Computed values

VPdGa2 (P4/mmm) was studied in r²SCAN, where its N_3d(E_F) of V in states/(eV·V atom) equals 0.63, its N_4d(E_F) of Pd in states/(eV·Pd atom) equals 0.24, its N_4s(E_F) of Ga in states/(eV·Ga atom) equals 0.023 and its N_4p(E_F) of Ga in states/(eV·Ga atom) equals 0.22.